Computed values

Cu3NiAl4 (P4/mmm)
functional: r2SCAN
average volume per atom: 12.6 Å^3/atom

W4SnS10 (Cm)
functional: PET-OMat-S+D3(BJ) (machine-learned potential)
average volume per atom: 18.6 Å^3/atom

Hf3Cu5 (P4/mmm)
functional: MACE-MPA-0 (machine-learned potential)
average volume per atom: 15.6 Å^3/atom

Ta2Nb3Ni (R-3m)
functional: HSE06
average volume per atom: 17.0 Å^3/atom

ZnSc2Ni (P4/mmm)
functional: GAM
average volume per atom: 18.0 Å^3/atom

CoNiInSb (P2_1)
functional: PBEsol
average volume per atom: 15.5 Å^3/atom

Ti3Ir2In3 (P-62m)
functional: r2SCAN
average volume per atom: 17.7 Å^3/atom

ZrTiSiGe (Pm)
functional: PET-OMat-S (machine-learned potential)
average volume per atom: 17.1 Å^3/atom

Ba2Ga3Al4Ge (P-4m2)
functional: HSE06
average volume per atom: 22.8 Å^3/atom

AuAsO4 (I-4)
functional: MACE-MPA-0 (machine-learned potential)
average volume per atom: 14.7 Å^3/atom

NaPoSeS (F222)
functional: r2SCAN
average volume per atom: 25.5 Å^3/atom

Ag3ICl2Br6 (C2/m)
functional: HSE06
average volume per atom: 32.2 Å^3/atom